Simulation summary

formula  space group  functional  result
Ba2YPd3Sb4  P-4m2  r2SCAN+rVV10  Ba 5d partial density of states at the Fermi level per eV per Ba atom 0.17; Y 4d partial density of states at the Fermi level per eV per Y atom 0.42; Pd 4d partial density of states at the Fermi level per eV per Pd atom 0.33; Sb 5s partial density of states at the Fermi level per eV per Sb atom 0.031; Sb 5p partial density of states at the Fermi level per eV per Sb atom 0.37
LiSiF5  C2/c  DFT (r2SCAN)  electron density-of-states effective mass 0.67 mₑ; effective DOS Nc (T = 300 K) 1.4e+19 cm^-3; energy of the next conduction band above the lowest one 2.99 eV; hole eff. mass 19 mₑ; DOS effective mass m*_DOS (holes) 15 mₑ; effective density of states in the valence band at 300 K 1.5e+21 cm^-3
orthorhombic ordered SrGa2.5Al1.5  Ibam, no. 72  DFT (r2SCAN)  Sr 4d partial density of states at the Fermi level per eV per Sr atom 0.15; Ga 4s partial density of states at the Fermi level per eV per Ga atom 0.052; Ga 4p partial density of states at the Fermi level per eV per Ga atom 0.17; Al 3p partial density of states at the Fermi level per eV per Al atom 0.17
tetragonal Nb6VFe  I4/mmm, no. 139  DFT (r2SCAN)  cell volume per atom 16.6 Å^3/atom